Calculated properties

| Formula | System | Theory | Remark | Thermochemical threshold energy at 0 K [eV] |
|---|---|---|---|---|
| dissociative electron ionisation of an isolated CrOF molecule into CrF⁺, atomic oxygen and 2 outgoing electrons | - | ωB97M-V//ωB97X-D3(BJ) | not checked against measurements; unsure, as CCSD(T) disagrees | 12.82 |
| gas-phase dissociative ionization e⁻ + GeCl4(NHMe2) → GeCl4 + HNMe2⁺ + 2 e⁻ | - | r2SCAN-D4//ωB97X-D3(BJ) | not checked against measurements | 8.29 |
| gas-phase dissociative electron attachment e⁻ + MgMe(NH2) → MgMe + NH2⁻ | - | CCSD(T)//ωB97X-D3(BJ) | not checked against measurements | 2.94 |
| gas-phase DEA process e⁻ + Fe(PF₃) → Fe + PF₃⁻ | - | r2SCAN-D4//ωB97X-D3(BJ) | not checked against measurements; a ground state's spin is unsure | 0.96 |
| gas-phase dissociative electron attachment e⁻ + AsH2Ph → AsHPh + H⁻ | - | r2SCAN-D4//ωB97X-D3(BJ) | not checked against measurements | 2.16 |
| the gas-phase dissociative ionization e⁻ + TiCpF3 → TiF3⁺ + Cp + 2 e⁻ | - | B2GP-PLYP-D3(BJ)//ωB97X-D3(BJ) | not checked against measurements | 12.63 |
| the gas-phase dissociative ionization e⁻ + TiCl4(AsH3) → TiCl3(AsH3)⁺ + Cl + 2 e⁻ | - | r2SCAN-D4//ωB97X-D3(BJ) | not checked against measurements | 10.86 |
| the gas-phase dissociative ionization e⁻ + W(O)Me → WMe⁺ + O + 2 e⁻ | - | PBE0-D3(BJ)//ωB97X-D3(BJ) | not checked against measurements | 14.46 |
| gas-phase dissociative ionization e⁻ + GeCl3(dmae) → GeCl3 + dmae⁺ (rearranged) + 2 e⁻ | dmae: 2-dimethylaminoethoxo | r2SCAN-D4//ωB97X-D3(BJ) | not checked against measurements | 8.56 |
| gas-phase electron-impact dissociative ionization Rh(C₂H₄) + e⁻ → C₂H₄⁺ + Rh + 2e⁻ | - | B2GP-PLYP-D3(BJ)//ωB97X-D3(BJ) | not checked against measurements; a ground state's spin is unsure; an atom's spin-orbit lowering may be too small | 12.15 |
| gas-phase dissociative electron attachment e⁻ + BH2(OtBu) → BH(OtBu)⁻ + H | - | B2GP-PLYP-D3(BJ)//ωB97X-D3(BJ) | not checked against measurements | 4.42 |
| gas-phase dissociative electron attachment e⁻ + Sn(SiMe3)Cl3 → Sn(SiMe3)Cl2 + Cl⁻ | - | B2GP-PLYP-D3(BJ)//ωB97X-D3(BJ) | not checked against measurements | 0.16 |
| gas-phase dissociative electron attachment e⁻ + PMe2(NHMe) → PMe2 + NHMe⁻ | - | CCSD(T)//ωB97X-D3(BJ) | not checked against measurements | 2.78 |
| dissociative ionization of gaseous SO₂Cl₂ into SOCl₂ + O⁺ + 2 e⁻ by electron impact | - | B2GP-PLYP-D3(BJ)//ωB97X-D3(BJ) | not checked against measurements | 17.55 |
| the gas-phase dissociative ionization e⁻ + n-C3F7OCH3 → n-C3F7⁺ + OCH3 + 2 e⁻ | parent molecule: heptafluoropropyl methyl ether | B2GP-PLYP-D3(BJ)//ωB97X-D3(BJ) | this method's mean absolute error is over its lab check's limit | 13.37 |
| gas-phase ion-pair formation e⁻ + Mn(MeCp)(CO) → Mn(MeCp)⁻ + CO⁺ + e⁻ | - | B2GP-PLYP-D3(BJ)//ωB97X-D3(BJ) | not checked against measurements; spin-contaminated | 13.61 |
| the gas-phase dissociative ionization e⁻ + ScCl2(NEtMe) → ScCl2 + NEtMe⁺ (rearranged) + 2 e⁻ | - | B2GP-PLYP-D3(BJ)//ωB97X-D3(BJ) | not checked against measurements | 9.26 |
| the gas-phase dissociative electron attachment e⁻ + Sn(tBu) → Sn⁻ + tBu | - | CCSD(T)//ωB97X-D3(BJ) | not checked against measurements | 0.60 |
| gas-phase dissociative ionization e⁻ + TaCl4(NMe2) → TaCl4⁺ + NMe2 + 2 e⁻ | - | r2SCAN-D4//ωB97X-D3(BJ) | not checked against measurements | 10.16 |
| gas-phase dissociative electron attachment e⁻ + tBuNHNH2 → NHtBu⁻ + NH2 | parent molecule: tert-butylhydrazine | ωB97M-V//ωB97X-D3(BJ) | not checked against measurements | 2.00 |
| gas-phase DEA reaction e⁻ + ScBr → Sc + Br⁻ | - | B2GP-PLYP-D3(BJ)//ωB97X-D3(BJ) | not checked against measurements; a ground state's spin is unsure | 0.58 |
| the gas-phase dissociative electron attachment e⁻ + CpH → C5H5⁻ (SMILES [C]1=CCC=C1) + H | parent molecule: cyclopentadiene | CCSD(T)//ωB97X-D3(BJ) | not checked against measurements | 3.78 |
| gas-phase dissociative electron attachment e⁻ + GeH3(OSiMe3) → GeH2(OSiMe3)⁻ + H | - | PBE0-D3(BJ)//ωB97X-D3(BJ) | not checked against measurements | 1.50 |
| the gas-phase dissociative electron attachment e⁻ + ZrCl(NMe2) → ZrCl + NMe2⁻ | - | r2SCAN-D4//ωB97X-D3(BJ) | not checked against measurements; a ground state's spin is unsure | 3.43 |